Calculated properties

Calculations on C6H6AgClO4 (Cmcm, No. 63) with r2SCAN+rVV10 yield an O 2p electron count per atom (filled states) of 4.7, a barycentre of the filled part of the O 2p band referenced to the valence band edge Ev of -3.72 eV, a Cl 3p electron count per atom (filled states) of 1.4 and a barycentre of the filled part of the Cl 3p band referenced to the valence band edge Ev of -8.25 eV.

Calculations on Gd10C4Cl17 (P-1, No. 2) with r2SCAN+rVV10 yield a hole eff. mass (5° from [101]) of 13 m₀ and a hole eff. mass (14° from [1−1−1]) of 44 m₀.